First-principles data

1. tetragonal NiCo₅Ir [I4mm, No. 107], indium substituting for iridium (In_Ir), 1 in 5: GGA-PBEsol (remark: doubtful) net spin moment of the cell 43.31 μB
2. TiTa2NbC4 [I-4m2], (100) surface, 6.6 Å film: HSE (remark: doubtful) work function 3.34 eV
3. monoclinic Ti₄La₃CaO₁₂ [Pm, No. 6]: vdW-DF-C09 density of states within about 0.4 eV of the Fermi level 0.396 states/eV per atom
4. Sr6AlSb2 [P-62m], (10-10) surface, 14.9 Å film: BLYP density of states within about 0.2 eV of the Fermi level 0.641 states/eV per atom
5. tetragonal GaCa₅ [P4/mmm, No. 123], (110) surface, 10.6 Å film: r²SCAN work function 2.84 eV
6. tetragonal Al₄Co₅Mn [P4/mmm, No. 123], neutral carbon interstitial defect (Cᵢ), 40-atom cell: GGA-PBEsol density of states within about 0.4 eV of the Fermi level 0.547 states/eV per atom, net spin moment of the cell 18.03 μB, largest spin moment on one atom 3.045 μB
7. orthorhombic Al₃W₆Nb₂Ta [Immm, No. 71]: PET-OMAD-S (machine-learned potential) (remark: doubtful: it relaxed to a cell whose proportions differ from the given one's by over 8%) formation energy 0.15 eV/atom
8. monoclinic YBa₃Sb₃ [C2/c, No. 15], calcium substituting for barium (Ca_Ba) (4-fold site), 1 in 12: r²SCAN substitution energy 0.41 eV
9. rhombohedral PbAgNa₂Cl₆ [R3, No. 146], calcium substituting for sodium (Ca_Na) (site 1 of 2), 1 in 8: HSE (remark: doubtful: it includes the strain energy of another functional's geometry) substitution energy -3.94 eV
10. Sr2ZnSb2 [Ibam]: HSE formation energy -0.96 eV/atom
11. AgInSbS4 [Imma]: PET-OMat-S (machine-learned potential) formation energy -0.29 eV/atom
12. SbSeCl [R-3m], sheet, 1 layer: HSE06+D3 calculated smallest direct gap 2.331 eV, hole mass (harmonic mean over directions) 0.899 m_e
13. NiAs-type AlAs [P63/mmc], N substituting for As, 1 in 24: r²SCAN (remark: doubtful) density of states within about 0.4 eV of the Fermi level 0.182 states/eV per atom
14. Mg2Zn3S2Te3 [R3m], (11-20) surface, 8.4 Å film: SevenNet-l3i5 (machine-learned potential) surface energy 0.22 J/m2
15. CuPt₂Co, (110) film, about 8 Å thick: LDA work function 5.37 eV
16. tetragonal Hf₂Ge [I4/mcm, No. 140], gold substituting for germanium (Au_Ge), 1 in 8: WC+SOC density of states within about 0.4 eV of the Fermi level 0.630 states/eV per atom
17. triclinic Ag₄Ni₅CoRh₂ [P1, No. 1]: PET-OMat-S (machine-learned potential) transverse speed of sound in a polycrystal 2.062 km/s, elastic Debye temperature 288.9 K
18. hexagonal Zr₂Hf [P6/mmm, No. 191]: r²SCAN+SOC density of states within about 0.2 eV of the Fermi level 0.712 states/eV per atom, mean Fermi velocity 3.665 10⁵ m/s
19. orthorhombic BiInO₄ [Cmmm, No. 65], (010) surface, 10.6 Å film: HSE electron affinity 7.19 eV
20. Ag8Al [I4/mmm]: EAM (force field) elastic constant C44 44.50 GPa, Poisson's ratio (Hill average) 0.364, longitudinal speed of sound in a polycrystal 3.802 km/s, transverse speed of sound in a polycrystal 1.756 km/s, elastic Debye temperature 229.1 K
21. rhombohedral ordered HfAs₀.₅P₀.₅ [R3m, No. 160], (11-20) surface, 7.3 Å film: mBEEF work function 4.08 eV
22. LaPtAlSi2 [I4mm], neutral Al-on-La antisite, 45-atom cell: HSEsol density of states within about 0.4 eV of the Fermi level 0.292 states/eV per atom
23. monoclinic Zn₇Co₅Ca [C2, No. 5], neutral zinc antisite on the cobalt site (Zn_Co) (next to 4 Co and 6 Zn), 26-atom cell: HSE density of states within about 0.4 eV of the Fermi level 0.253 states/eV per atom, spin polarisation near the Fermi level 8.35 %, net spin moment of the cell 14.34 μB, largest spin moment on one atom 2.096 μB
24. cubic ZrSc₆S₈ [Fm-3m, No. 225], neutral sulfur-site vacancy (V_S) (5-fold site), 30-atom cell, from the pure elements: r²SCAN+SOC (remark: doubtful: it includes the strain energy of another functional's geometry) formation energy 4.29 eV
25. monoclinic InNaRb₂I₄ [P2/m, No. 10], tellurium substituting for iodine (Te_I) (next to 2 In, 1 Na and 3 Rb), 1 in 16: r²SCAN+D3(BJ) net spin moment of the cell 1 μB, largest spin moment on one atom 0.257 μB
26. orthorhombic W₃VN₄ [Imm2, No. 44], (100) surface, 5.7 Å film: HSE calculated band gap 0.00 eV
27. monoclinic Nb₂PdS₄Se₂ [C2/m, No. 12], sheet, 1 layer: r²SCAN+D3(BJ) work function 5.44 eV
28. orthorhombic SnRh₆Mg₅ [Cmmm, No. 65], (010) surface, 13.1 Å film: r²SCAN mean distance to the nearest neighbour 2.660 Å, distance between the film's outermost nuclei 11.26 Å, shortest distance between two atoms 2.616 Å
29. Ba6Sn3AlIn2 [Cm]: PET-OMat-S (machine-learned potential) formation energy -0.41 eV/atom
30. monoclinic AlPS₄ [C2/m, No. 12], sheet, 3 layers: r²SCAN+D3(BJ) electron affinity 4.03 eV
31. hexagonal Sn₃CoIr₂Sc₃ [P-62m, No. 189], niobium substituting for scandium (Nb_Sc), 1 in 9: SevenNet-0 (machine-learned potential) substitution energy 1.28 eV
32. Nb3Se2, neutral Nb vacancy (10-fold site) in a sheet, 45-atom cell: HSE work function 4.10 eV